Compound & Space group & Case & Method & Remark & Result \\
\hline
Cu$_{3}$Ni$_{2}$Pt (0001) surface & R-3m & 6.3 Å film & DFT-PBEsol & doubtful & net magnetic moment 0.23 μB per atom \\
Zr3GeO8 & Fmm2 & - & DFT-HSE06 & - & lattice constant a 5.003 Å; lattice constant c 10.45 Å \\
Cu$_{2}$V (001) surface & I4/mmm & 11.3 Å film & r2SCAN+D3(BJ)-ATM & - & density of states within about 0.2 eV of the Fermi level 1.030 states/eV per atom \\
Al$_{2}$Ga$_{3}$InN$_{6}$ & P2 & neutral gallium monovacancy ($\mathrm{V_{Ga}}$) (site 2 of 2), 24-atom cell, from the pure elements & DFT-PBEsol & doubtful: it relaxed to a cell whose proportions differ from the given one's by over 8% & formation energy 7.43 eV \\
Ni$_{4}$MgP$_{2}$ & P4$_{2}$/mnm & neutral nickel antisite on the magnesium site ($\mathrm{Ni_{Mg}}$), 28-atom cell & v2-sregTM & - & density of states within about 0.4 eV of the Fermi level 0.572 states/eV per atom \\
GaSnTlF$_{6}$ & P3 & antimony on the tin site ($\mathrm{Sb_{Sn}}$), 1 in 6 & DFT-r2SCAN & - & lattice constant a 5.692 Å; lattice constant c 5.250 Å; mean distance from the doped site to its 3 nearest neighbours 2.176 Å; change in volume per atom -0.436 % \\
HfCoSi & P4/nmm & - & DFT-HSE06 & - & calculated band gap 0.00 eV \\
SnCu$_{2}$SSe$_{2}$ (110) surface & Cmc2$_{1}$ & 11.8 Å film & DFT-HSE06 & doubtful: it includes the strain energy of another functional's geometry & surface energy 0.35 J/m² \\
BiAgF$_{4}$ & P4/mmm & - & DFT-r2SCAN & - & volume 15.2 Å³ per atom \\
NiTi$_{2}$As & P2$_{1}$/m & - & DFT-r2SCAN & - & lattice constant a 4.994 Å; lattice constant b 3.565 Å; lattice constant c 7.087 Å; density 6.418 g/cm³; mean distance to the nearest neighbour 2.447 Å; β of the conventional cell 109.8 ° \\
VTiO$_{4}$ & Pmma & - & HISS & - & largest spin moment on one atom 0.867 μB \\
Al$_{4}$N$_{3}$P & P3m1 & neutral aluminum monovacancy ($\mathrm{V_{Al}}$) (site 3 of 4), 32-atom cell, from the pure elements & DFT-r2SCAN & - & formation energy 5.45 eV \\
Ga$_{2}$InAl$_{5}$Te$_{2}$Se$_{6}$ & Pm & - & r2SCAN+D3(BJ) & doubtful & mean electron effective mass 0.39 electron masses \\
Au$_{5}$Pt$_{4}$ (110) surface & I4/mmm & 6.0 Å film & SG4 & doubtful: it includes the strain energy of another functional's geometry & surface energy 2.03 J/m² \\
H$_{3}$OBr & R3m & two-dimensional crystal, 1 layer & DFT (LDA) & - & mean electron effective mass 0.50 electron masses \\
Y3Pt2Ni & P21/m & Sc substituting for Y (next to 1 Ni and 6 Pt), 1 in 12 & DFT-HSE06 & - & density of states within about 0.4 eV of the Fermi level 0.513 states/eV per atom \\